Zr3TiN4 (R-3m), neutral Ti vacancy, Ti-rich / r2SCAN (remark: ends as Zr on Ti's site beside a vacancy of Zr) / change of net moment: 0.0 μB
Bi2Ir2O7 pyrochlore, V_Ir[0] defect, under iridium-rich conditions / r2SCAN (remark: ends as Bi on Ir's site beside a vacancy of Bi) / change of net moment: 0.0 μB
stannite Cu2HgSiTe4 (I-42m), V_Si[0] defect, under silicon-rich conditions / r²SCAN+rVV10 (remark: ends as Cu on Si's site, 4.2 Å from a vacancy of Cu) / change of net moment: 0.0 μB
Ag2MgSiTe4 (I-42m), V_Mg[0] defect, under magnesium-rich conditions / r²SCAN+rVV10 (remark: ends as Ag on Mg's site, 4.4 Å from a vacancy of Ag) / change of net moment: 0.0 μB